Simulation summary

[AM05] Cs3SeO4H [P-43m]: C44 = 9.62 GPa, Hill-averaged Poisson ratio = 0.267, longitudinal wave velocity of the polycrystalline aggregate = 2.753 km s⁻¹, polycrystalline shear wave velocity = 1.553 km s⁻¹, elastic Debye temperature θD = 173.8 K
[HSE06] Al2 Ga1 In3 N6 [P3m1], -1.2% (0001) biaxial strain: calculated energy gap = 1.56 eV
[r2SCAN] As1 P7 Sr5 [Cm]: average electronic part of the relative permittivity = 7.997, polarization-averaged long-wavelength refractive index = 2.828
[r2SCAN] Al4 As4 In1 Sb1 [R3m] (remark: without LO-TO splitting): ω_max(Γ) = 378 cm-1
[optB88-vdW] N1 P1 Sc2 [P4/mmm], at 4.5 GPa: min. optical phonon freq. at Γ (imag. as negative) = -137.8 cm-1
[r2SCAN] Ge3 Pb1 Si1 [Imm2], -1.5% uniaxial strain parallel to [010]: d_max from Ge to its first coordination shell = 2.676 Å, average Poisson strain = 0.372 %
[PBEsol] Nb2 Ni1 Si2 [P4/mbm]: min. optical phonon freq. at Γ (imag. as negative) = 115.9 cm-1, phonon-limited in-plane resistivity ρab at room temperature = 41.38 μΩ cm, ρc (phonon-limited, 300 K) = 46.73 μΩ cm, electron-phonon coupling constant λ = 0.432, electron mean free path at room temperature = 4.172 nm
[PBEsol] Co1 Rh3 Si8 [P422]: longitudinal wave velocity of the polycrystalline aggregate = 7.000 km s⁻¹, polycrystalline shear wave velocity = 3.614 km s⁻¹, elastic Debye temperature θD = 507.2 K
[r2SCAN] F1 Ga1 Mo1 O4 [P4/nmm], at 4 GPa (remark: without LO-TO splitting): ω_max(Γ) = 1018 cm-1
[HSE06] K2 Li1 Na1 Se4 Zn2 [C222], in the K2NaLiZn2Te4 lattice: calculated smallest direct gap = 2.112 eV
[LDA] NaKTl2Br4 [Cmmm] (remark: doubtful): directional harmonic mean hole mass ⟨1/mh*⟩⁻¹ = 0.273 m_e
[PBEsol] Cd1 P1 Rb1 [P63/mmc], in the KCdP lattice (remark: without LO-TO splitting): ω_max(Γ) = 286 cm-1
[LDA] Bi1 I1 Sr2 [R-3m], in the Ca2BiI lattice: calculated smallest direct gap = 0.560 eV
[r2SCAN] Sn3Ge3N8 [R-3m]: a-axis length = 6.091 Å, unit-cell edge length c = 15.10 Å, crystallographic density Dx = 7.045 g/cc, ⟨dNN⟩ = 2.036 Å
[PBEsol] Hf1 Nb1 Zn2 [Fm-3m]: DOS within ~0.2 eV of EF = 1.045 states/eV per atom, Fermi-surface average of vF = 2.469 10⁵ m/s, direction-averaged Drude plasma frequency = 3.695 eV, ρ × λ (directional average) = 10.58 10⁻¹⁶ Ω m²
[PBEsol] B6 Hf2 Zr1 [P6/mmm]: V/N = 9.8 A^3/atom